r²SCAN+rVV10 with HSE06 band edges gives a Ga(010) coating on rock salt-structured KBr(110) an n-type Schottky barrier height of 2.44 eV.
r²SCAN+rVV10 with HSE06 band edges gives monoclinic CuAl(001) on top of cubic SrTiO₃(100) (remark: this method failed a lab check: a barrier's change between two metals on one substrate) an n-type Schottky barrier height of 0.18 eV and a p-type Schottky barrier height of 3.16 eV.
r²SCAN with HSE06 band edges gives a MgPd/α-Ga₂O₃(0001) stack (remark: this method failed its lab check) an n-type Schottky barrier height of 0.32 eV and a p-type Schottky barrier height of 4.30 eV.
r²SCAN with HSE06 band edges predicts that a NbSn₂/Cd₂SeTe(110) stack (remark: this method failed its lab check) has an n-type Schottky barrier height of 0.12 eV and a p-type Schottky barrier height of 0.97 eV.
r²SCAN+rVV10 with HSE06 band edges gives a TiN(001) coating on BaO-ended cubic perovskite-structured BaZrO₃(001) an n-type Schottky barrier height of 1.02 eV.
r²SCAN+rVV10 with HSE06 band edges gives hexagonal PdTe(101̄0) on top of hexagonal WSe₂(0001) (remark: this method failed a lab check: a barrier's change between two metals on one substrate) an n-type Schottky barrier height of 1.10 eV and a p-type Schottky barrier height of 0.32 eV.
r²SCAN with hybrid band edges predicts that a Ga₂AsSb channel with an a-Si₀.₆Al₀.₄N₁.₂ dielectric (remark: a learned potential made the glass; this method failed its lab check) has an electron injection barrier of 2.107 eV and a hole injection barrier of 1.814 eV.
r²SCAN with HSE06 band edges predicts that Y2In on Ge(110) (remark: this method failed its lab check) has an n-type Schottky barrier height of 0.56 eV and a p-type Schottky barrier height of 0.09 eV.